First-principles data

At the GGA-PBE level, the (11-20) surface of MgAl (R-3m) (9.1 Å film) shows a WF of 3.51 eV. At the GGA-PBE level, the (100) GeNi2SiTi2 surface (#31) (3.7 Å film) shows a density of electronic states g(E) within roughly 0.2 eV on either side of the Fermi level of 0.905 states/eV per atom. According to optB88-vdW, the (0001) surface of Pt2Si3 (P63/mmc) (18.1 Å film) has a calculated energy gap of 0.00 eV. At the r2SCAN meta-GGA level, the (110) NiW surface (#123) (5.6 Å film) shows a WF of 4.35 eV. According to SevenNet-l3i5 (machine-learned potential), the (001) scheelite-type strontium molybdate surface (#88) (12.2 Å film) has a surface formation energy of 0.38 J m-2. At the GGA-PBE level, the (010) Si8VW3 surface (#71) (3.9 Å film) shows a WF of 4.46 eV. According to GGA-PBE, the (001) rock-salt lanthanum monoselenide surface (#225) (9.2 Å film) has a surface formation energy of 0.45 J m-2. According to r2SCAN meta-GGA, Sc_i[0] in Pb2ScTaO6 (lead scandium tantalate) (#38) (30-atom cell, from the pure elements) (remark: doubtful: it includes the strain energy of another functional's geometry) has a formation energy of 0.79 eV. According to GGA-PBEsol, a thin film exposing the (11-20) face of ordered Ga0.5Al0.5P (about 8 Å thick ({110} on the underlying cubic axes), with Sb for the outermost P) has an electron affinity χ of 4.17 eV. According to GGA-PBE, the (010) FeB-type titanium monosilicide surface (#62) (5.4 Å film) (remark: doubtful: it includes the strain energy of another functional's geometry) has a surface formation energy of 1.91 J m-2. At the GGA-PBEsol level, a thin film exposing the (001) face of NiSi (nickel monosilicide) (about 9 Å thick, with Pd for the outermost Ni) shows an avg. NN distance rNN of 2.338 angstrom, a thickness excluding van der Waals radii of 7.770 angstrom and a nearest-neighbour distance from a substitution site to the rest of the slab of 2.333 angstrom. According to GGA-PBE, the (001) face of MgSiO3 (magnesium metasilicate) (#12) (11.1 Å film) has an electron affinity χ of 3.48 eV.